Simulation summary

crystal  space group  theory  remark  mixing energy relative to Fe3Co3Ni and Fe3Co3Pt in the I4mm structure [meV per atom]
Fe6Co6NiPt  #38  EAM (force field)  doubtful: the cell and its end members may not have kept one structure  18.21